Calculated properties

crystal	functional	energy referenced to the starting point [eV]
Si: the Si(001) surface with 3 Cl, 1 P and 1 Si added, structure 96d2e9	PBEsol	0.38